SnCo4Hf [F-43m, cubic]
functional: DFT-r2SCAN
Hf 5d orbital occupancy per atom: 3.3
EF-referenced center of mass of the occupied Hf 5d partial DOS: -3.09 eV
Co 3d orbital occupancy per atom: 7.8
EF-referenced center of mass of the occupied Co 3d partial DOS: -2.67 eV
Sn 5s orbital occupancy per atom: 1.3
EF-referenced center of mass of the occupied Sn 5s partial DOS: -8.98 eV

AgCsBr2 [P4/nmm, tetragonal]
functional: r2SCAN + SOC
band gap Eg including spin-orbit coupling (r2SCAN): 2.47 eV